Simulation summary

Task: estimate the r2SCAN meta-GGA result for YbPd2Pb [Fm-3m] (remark: the magnetic order is undecided).
Answer: net spin moment 0.00 Bohr magnetons per atom

Task: estimate the r2SCAN meta-GGA result for TmCoC2 [Amm2] (remark: 4f moments left out).
Answer: net spin moment 0.00 Bohr magnetons per atom

Q: What does r2SCAN meta-GGA give for CoSc6N4 [I4/mmm] (remark: the magnetic order is undecided)?
A: The net spin moment is 0.03 Bohr magnetons per atom.

Q: What does r2SCAN meta-GGA give for Ti3NbN4 [I4/mmm]?
A: The net spin moment is 0.00 Bohr magnetons per atom.

Task: estimate the r2SCAN meta-GGA result for CaSc3O3N [Pm-3m].
Answer: net spin moment 0.00 Bohr magnetons per atom

Task: estimate the r2SCAN meta-GGA result for Mg4Hf11N16 [I4/mmm].
Answer: net spin moment 0.00 Bohr magnetons per atom

Task: estimate the r2SCAN meta-GGA result for ScGa2Al [P4/mmm].
Answer: net spin moment 0.00 Bohr magnetons per atom

Task: estimate the r2SCAN meta-GGA result for Ba6Ru2NH12F [P4/mnc].
Answer: net spin moment 0.00 Bohr magnetons per atom